formula, symmetry, theory, remark, result, measured
D022 VAl3, -, DFT-PBE, doubtful, density of states within about 0.2 eV of the Fermi level 0.209 states/eV per atom, -
TaNbMo2, Fm-3m, DFT-PBEsol, -, "density of states within about 0.2 eV of the Fermi level 0.587 states/eV per atom; mean Fermi velocity 8.029 10⁵ m/s; Drude plasma energy (mean over directions) 8.257 eV; resistivity times mean free path, ρλ (mean over directions) 6.491 10⁻¹⁶ Ω m²", -
hcp Zn, P63/mmc, DFT-PBE, doubtful, density of states within about 0.2 eV of the Fermi level 0.200 states/eV per atom, -
alpha-Sc, -, DFT (r2SCAN), -, density of states within about 0.2 eV of the Fermi level 1.808 states/eV per atom; mean Fermi velocity 2.527 10⁵ m/s, -
CuAl2-type AgIn2, -, DFT-PBEsol, -, "density of states within about 0.2 eV of the Fermi level 0.390 states/eV per atom; Drude plasma energy (mean over directions) 8.141 eV; Drude plasma energy (in the basal plane) 8.335 eV; Drude plasma energy (along c) 7.739 eV; resistivity times mean free path, ρλ (mean over directions) 9.365 10⁻¹⁶ Ω m²; resistivity times mean free path, ρλ (in the basal plane) 9.004 10⁻¹⁶ Ω m²", -
trigonal TaMo2CN2, "P3m1, #156", DFT-PBEsol, -, density of states within about 0.2 eV of the Fermi level 0.324 states/eV per atom; shear modulus (Hill average) 217.7 GPa; Young's modulus (Hill average) 545.0 GPa; elastic constant C11 642.4 GPa; elastic constant C12 191.8 GPa; elastic constant C13 216.7 GPa, -
body-centered cubic K, -, DFT (r2SCAN), -, "density of states within about 0.2 eV of the Fermi level 0.703 states/eV per atom; mean Fermi velocity 8.987 10⁵ m/s; Drude plasma energy (mean over directions) 4.244 eV; resistivity times mean free path, ρλ (mean over directions) 22.91 10⁻¹⁶ Ω m²", "plasma energy = 3.84 eV (300 K, extrapolated from infrared, Drude fit from infrared)"
hexagonal close-packed Y, -, BLYP, -, "density of states within about 0.2 eV of the Fermi level 1.979 states/eV per atom; mean Fermi velocity 2.585 10⁵ m/s; Drude plasma energy (mean over directions) 4.203 eV; Drude plasma energy (in the basal plane) 3.551 eV; Drude plasma energy (along c) 5.270 eV; resistivity times mean free path, ρλ (mean over directions) 9.503 10⁻¹⁶ Ω m²", -